When ScMo2C3 (scandium molybdenum carbide) (P63/mmc) is calculated with DFT-r2SCAN, the V/N is 10.8 Å^3/atom.